First-principles data

According to PBE+D3(BJ), TaSnSe4 (space group P-3m1) has a c-axis resistivity scaling figure of merit (ρ0λ) of 731.9 10⁻¹⁶ Ω m², a polycrystalline shear modulus in the Voigt-Reuss-Hill approximation of 25.98 GPa, a Young's modulus E in the Hill approximation of 64.37 GPa, a C11 of 123.7 GPa, a C12 of 30.82 GPa and a C13 of 14.54 GPa.